DFT results

* gaseous HfPh(OMe)3, name: trimethoxo(phenyl)hafnium: ωB97M-V//ωB97X-D3(BJ) change in the cation's energy on relaxing from the neutral's geometry (the cation is rearranged) -0.71 eV
* gaseous Ru(CO)(N2), name: carbonyl(dinitrogen)ruthenium: ωB97M-V//ωB97X-D3(BJ) change in the cation's energy on relaxing from the neutral's geometry -0.21 eV, change in the anion's energy on relaxing from the neutral's geometry -0.05 eV
* gaseous SiCl3(NHMe), name: trichloro(methylamino)silane: ωB97M-V//ωB97X-D3(BJ) change in the cation's energy on relaxing from the neutral's geometry -0.61 eV
* gaseous Hf(MeCp)Me(OMe), name: methoxo(methyl)(methylcyclopentadienyl)hafnium: ωB97M-V//ωB97X-D3(BJ) change in the cation's energy on relaxing from the neutral's geometry -0.17 eV